Within HSE06 on r²SCAN geometries, a Zn atom (bonded to 4 O; 2.57 Å from the defect) at an O vacancy holding one H (charge +1; as H on metal; the missing O was bonded to 2 Ga and 2 Zn; nearest metals Zn at 1.7 Å, Ga at 1.7 Å, Ga at 2.3 Å, Zn at 2.6 Å and Zn at 3.6 Å) in InGaZnO4 (amorphous) (remark: such values missed their lab check; a learned potential made the glass) is found to have a QCC C_Q for Zn-67 of -17.7 MHz.